We ran r2SCAN + SOC on CuCo3Sc4 (space group P4/mmm, no. 123) and found that its spin-only magnetisation is 0.11 T.

We ran r2SCAN + SOC on NiCo3 (space group P-6m2, no. 187) and found that its spin-only magnetisation is 1.67 T.

We ran r2SCAN + SOC on Fe2Mn2VTaGe2 (space group P-4m2, no. 115) and found that its spin-only magnetisation is 0.89 T.

When GaBi2CaO6 (space group R3, no. 146) is calculated with r2SCAN + SOC, the spin-only magnetisation is 0.08 T.

We ran r2SCAN + SOC on RuCrVGe (space group F-43m, no. 216) and found that its spin-only magnetisation is 0.22 T.

We ran r2SCAN + SOC on MnCuAuZn (space group F-43m) and found that its spin-only magnetisation is 0.84 T.

We ran r2SCAN + SOC on MoPbNaF6 (space group P-31c, no. 163) and found that its spin-only magnetisation is 0.24 T.

We ran r2SCAN + SOC on CrMnAl4 (space group P4/mmm) and found that its spin-only magnetisation is 0.05 T.

When IrRuFeTi (space group F-43m, no. 216) is calculated with r2SCAN + SOC, the spin-only magnetisation is 0.99 T.

We ran r2SCAN + SOC on L21 SnHfCo2 and found that its spin-only magnetisation is 0.39 T. In experiments on it, the saturation moment per atom is 0.388 μB (L2_1).

When VSnO4 (space group Cmmm, no. 65) is calculated with r2SCAN + SOC, the spin-only magnetisation is 0.18 T.

We ran r2SCAN + SOC on Ni9MnZr2 (space group P4/mmm, no. 123) and found that its spin-only magnetisation is 0.44 T.

When Ga2Fe7Sc3 (space group R-3m, no. 166) is calculated with r2SCAN + SOC, the spin-only magnetisation is 0.86 T.

When Co3Al (space group Fm-3m) is calculated with r2SCAN + SOC, the spin-only magnetisation is 1.25 T.

When CuFeGe (space group P4/nmm, no. 129) is calculated with r2SCAN + SOC, the spin-only magnetisation is 0.67 T.

We ran r2SCAN + SOC on ThEuF6 (space group Cmme, no. 67) and found that its spin-only magnetisation is 0.62 T.